Compound, Case, Functional, Remark, Result
amorphous In-Ga oxide (In:Ga = 1:5), "Ga atom (neighbours O at 1.86, 1.91, 2.06 and 2.12 Å; H at 1.58 Å; nearest metal Ga at 3.17 Å; 1.58 Å from the defect) at an O vacancy holding one H (charge -1; as H on metal; the missing O was bonded to 3 Ga; nearest metals Ga at 1.6 Å, Ga at 1.8 Å, Ga at 2.5 Å, Ga at 3.4 Å and Ga at 3.6 Å)", HSE06 ΔSCF on r2SCAN geometries, "not checked against measurements; a learned potential made the glass; metals trap two of the electrons, and in HSE06 such forms are almost never as stable as charge +1; without the cell's charged background, about 0.2 eV higher per unit of positive charge", ΔBE(Ga 2p) relative to the Ga mean in the defect-free film 0.09 eV
a-GaZnO (Ga:Zn = 5:1), "Ga atom (with a share of the trapped electrons; neighbours O at 1.87, 1.88 and 1.91 Å; nearest metal Ga at 2.43 Å; 2.99 Å from the defect) at interstitial H (charge -1; as a hydroxyl; nearest metals Ga at 2.4 Å, Ga at 2.5 Å, Ga at 2.8 Å, Ga at 3.0 Å and Ga at 3.2 Å)", HSE06 ΔSCF on r2SCAN geometries, "not checked against measurements; a learned potential made the glass; metals trap two of the electrons; includes a lasting rearrangement of the glass; without the cell's charged background, about 0.2 eV higher per unit of positive charge", ΔBE(Ga 2p) relative to the Ga mean in the defect-free film -1.18 eV
amorphous In-Ga-Zn oxide (In:Ga:Zn = 1:2:1), "Ga atom (neighbours O at 1.95, 1.95, 1.97 and 2.11 Å; H at 1.58 Å; nearest metal Zn at 2.87 Å; 1.58 Å from the defect) at an O vacancy holding two H (charge 0; as two H on metals; the missing O was bonded to 1 In, 1 Ga and 1 Zn; nearest metals Zn at 1.8 Å, Ga at 2.1 Å, In at 2.6 Å, Ga at 3.1 Å and Ga at 3.2 Å)", LAK ΔSCF on r2SCAN geometries, not checked against measurements; a learned potential made the glass, ΔBE(Ga 2p) relative to the Ga mean in the defect-free film 0.08 eV
SiO₂ on InGaZnO₄ (both amorphous), Ga atom (bonded to 4 O at 1.80 to 1.88 Å; bonded to the added O; 2.9 Å into the amorphous InGaZnO4 from the interface) at interstitial O (charge 0; 1.7 Å into the amorphous InGaZnO4 from the interface) in a stack, HSE06 ΔSCF, atoms' shifts narrowly missed their lab check; one small model of the interface, Ga 2p binding energy shift relative to the average inside the defect-free amorphous InGaZnO₄ -0.07 eV